First-principles data

crystal  space group  case  method  remark  mean distance from C to 4 Ge neighbours (for the defect's C) [Å]
zinc-blende SiGe  F-43m  C on Si's site next to a vacancy of Si, an ordered alloy, charge +1, Cs symmetry  RPBE at r2SCAN's lattice  the cell may be too small; may depend on the cell's size and k-points  2.099